With DFT (r2SCAN), we obtain for wurtzite-phase ZnO in which selenium occupies 4.17% of the anion positions (monodomain state, Zn48O46Se2 cell at its equilibrium lattice parameters) (remark: not checked against measurements) a piezoelectric constant e33 of 1.23 C/m2, a piezoelectric constant e31 of -0.59 C/m2, a piezoelectric constant e15 of -0.47 C/m2 and an effective thin-film piezoelectric coefficient e31,f of -1.20 C/m2.
Calculations on AlN (wurtzite), Sc content 33.3% of all cation sites, adjacent basal planes filled in turn by Sc (monodomain state, Al32Sc16N48 cell at its equilibrium lattice parameters) with hybrid DFT (HSE06) yield a piezoelectric constant e33 of 1.62 C/m2, a piezoelectric constant e31 of -0.53 C/m2, a piezoelectric constant e15 of -0.38 C/m2 and an effective thin-film piezoelectric coefficient e31,f of -1.28 C/m2.
With DFT (LDA), we obtain for polar orthorhombic (Pca21) ZrO2 with Lu on 6.25% of the cation sites and compensating vacancies on 1.56% of the O sites (fully relaxed (zero stress), one Zr30Lu2O63 SQS realization, single ferroelectric domain, Voigt axes 1 ∥ long lattice vector and 3 ∥ P counted from fluorite) (remark: not checked against measurements) a piezoelectric constant e33 of -1.55 C/m2, a piezoelectric constant e31 of -0.77 C/m2, a piezoelectric constant e32 of -1.56 C/m2, a piezoelectric constant e15 of -0.10 C/m2 and a piezoelectric constant e24 of 0.77 C/m2.
With DFT (LDA), we obtain for polar orthorhombic (Pca21) HfO2 with Ca on 3.12% of the cation sites and compensating vacancies on 1.56% of the O sites (coherently strained (111) film, +3% biaxial, disorder represented by one Hf31CaO63 quasirandom cell, single ferroelectric domain, 1-axis long, 3-axis parallel to the fluorite-referenced polarization) (remark: not checked against measurements; functionals disagree widely) a piezoelectric constant e33 of -1.10 C/m2.
With hybrid DFT (HSE06), we obtain for Sr-Si co-doped wurtzite AlN with 8.33% Sr and 8.33% Si on the cation sites (single-domain, fully relaxed Al40Sr4Si4N48 supercell, one special quasi-random structure) (remark: not checked against measurements) a piezoelectric constant e33 of 1.27 C/m2, a piezoelectric constant e31 of -0.45 C/m2, a piezoelectric constant e15 of -0.40 C/m2 and an effective thin-film piezoelectric coefficient e31,f of -0.86 C/m2.
With r2SCAN+rVV10, we obtain for Ca,O-codoped wurtzite Al0.67Sc0.33N with 8.33% of the cation sites occupied by Ca and 8.33% of the anion sites by O (single-domain, fully relaxed Al28Sc16Ca4N44O4 supercell, one special quasi-random structure) (remark: not checked against measurements) a piezoelectric constant e33 of 2.39 C/m2, a piezoelectric constant e31 of -0.72 C/m2, a piezoelectric constant e15 of -0.32 C/m2 and an effective thin-film piezoelectric coefficient e31,f of -2.28 C/m2.
Calculations on polar orthorhombic (Pca21) HfO2 with Y on 6.25% of the cation sites and compensating vacancies on 1.56% of the O sites (coherently strained (111) film, -1% biaxial, disorder represented by one Hf30Y2O63 quasirandom cell, single ferroelectric domain, 1-axis long, 3-axis parallel to the fluorite-referenced polarization) with r2SCAN+rVV10 (remark: not checked against measurements) yield a piezoelectric constant e33 of -1.42 C/m2, a piezoelectric constant e31 of -1.11 C/m2, a piezoelectric constant e32 of -1.38 C/m2, a piezoelectric constant e15 of -0.13 C/m2 and a piezoelectric constant e24 of 0.64 C/m2.
With DFT (LDA), we obtain for Si-substituted wurtzite ZnO (cation-site fraction 2.08%) with compensating cation vacancies (cation-site fraction 2.08%) (single-domain, fully relaxed Zn46SiO48 supercell, one special quasi-random structure) (remark: not checked against measurements) a piezoelectric constant e33 of 1.28 C/m2, a piezoelectric constant e31 of -0.69 C/m2, a piezoelectric constant e15 of -0.52 C/m2 and an effective thin-film piezoelectric coefficient e31,f of -1.33 C/m2.
Calculations on polar orthorhombic (Pca21) HfO2 with Ba on 3.12% of the cation sites and compensating vacancies on 1.56% of the O sites (coherently strained (001) film, 0% biaxial, disorder represented by one Hf31BaO63 quasirandom cell, single ferroelectric domain, 1-axis long, 3-axis parallel to the fluorite-referenced polarization) with r2SCAN+rVV10 (remark: not checked against measurements) yield a piezoelectric constant e33 of -1.41 C/m2, a piezoelectric constant e31 of -1.58 C/m2, a piezoelectric constant e32 of -1.61 C/m2, a piezoelectric constant e15 of -0.25 C/m2 and a piezoelectric constant e24 of 0.55 C/m2.
Calculations on polar orthorhombic (Pca21) Hf0.5Zr0.5O2 with Be on 9.38% of the cation sites and compensating vacancies on 4.69% of the O sites (fully relaxed (zero stress), one Zr15Hf14Be3O61 SQS realization, single ferroelectric domain, Voigt axes 1 ∥ long lattice vector and 3 ∥ P counted from fluorite) with r2SCAN+rVV10 (remark: not checked against measurements) yield a piezoelectric constant e33 of -0.75 C/m2, a piezoelectric constant e31 of -0.96 C/m2, a piezoelectric constant e32 of -0.98 C/m2, a piezoelectric constant e15 of -0.05 C/m2 and a piezoelectric constant e24 of 0.44 C/m2.
Calculations on substoichiometric polar Pca2_1 HfO2 with uncompensated oxygen vacancies occupying 1.56% of the O sublattice (film orientation: (111), biaxial strain: 0%, cell: Hf32O63, single domain, long axis: 1, polarization direction (fluorite reference): 3) with DFT (r2SCAN) (remark: not checked against measurements) yield a piezoelectric constant e33 of -1.37 C/m2, a piezoelectric constant e31 of -1.70 C/m2, a piezoelectric constant e32 of -1.42 C/m2, a piezoelectric constant e15 of -0.26 C/m2 and a piezoelectric constant e24 of 0.63 C/m2.
With DFT (r2SCAN), we obtain for Sc-substituted wurtzite GaN (4.17% cation-site substitution) (single-domain, fully relaxed Ga46Sc2N48 supercell, one special quasi-random structure) (remark: not checked against measurements) a piezoelectric constant e33 of 0.81 C/m2, a piezoelectric constant e31 of -0.42 C/m2, a piezoelectric constant e15 of -0.28 C/m2 and an effective thin-film piezoelectric coefficient e31,f of -0.63 C/m2.
Calculations on polar o-Hf0.25Zr0.75O2 with 6.25% of the cations replaced by Ce (fully relaxed (zero stress), one Zr23Hf7Ce2O64 SQS realization, single ferroelectric domain, Voigt axes 1 ∥ long lattice vector and 3 ∥ P counted from fluorite) with DFT (LDA) (remark: not checked against measurements) yield a piezoelectric constant e33 of -1.82 C/m2, a piezoelectric constant e31 of -1.15 C/m2, a piezoelectric constant e32 of -1.64 C/m2, a piezoelectric constant e15 of -0.13 C/m2 and a piezoelectric constant e24 of 0.76 C/m2.
Calculations on Lu-substituted wurtzite Al0.75Sc0.25N (8.33% cation-site substitution) (single-domain, fully relaxed Al32Sc12Lu4N48 supercell, one special quasi-random structure) with DFT (LDA) (remark: not checked against measurements) yield a piezoelectric constant e33 of 2.68 C/m2, a piezoelectric constant e31 of -0.80 C/m2, a piezoelectric constant e15 of -0.28 C/m2 and an effective thin-film piezoelectric coefficient e31,f of -2.60 C/m2.
With r2SCAN+rVV10, we obtain for polar orthorhombic (Pca21) ZrO2 with Sc on 6.25% of the cation sites and compensating vacancies on 1.56% of the O sites (coherently strained (111) film, -2% biaxial, disorder represented by one Zr30Sc2O63 quasirandom cell, single ferroelectric domain, 1-axis long, 3-axis parallel to the fluorite-referenced polarization) (remark: not checked against measurements) a piezoelectric constant e33 of -1.89 C/m2, a piezoelectric constant e31 of -0.87 C/m2, a piezoelectric constant e32 of -1.90 C/m2, a piezoelectric constant e15 of -0.11 C/m2 and a piezoelectric constant e24 of 0.75 C/m2.
With hybrid DFT (HSE06), we obtain for wurtzite GaN with substitutional Ca on 12.5% of cations, charge-compensated by N vacancies on 4.17% of the N sublattice (single-domain, fully relaxed Ga42Ca6N46 supercell, one special quasi-random structure) (remark: not checked against measurements) a piezoelectric constant e33 of 1.41 C/m2, a piezoelectric constant e31 of -0.65 C/m2, a piezoelectric constant e15 of -0.35 C/m2 and an effective thin-film piezoelectric coefficient e31,f of -1.14 C/m2.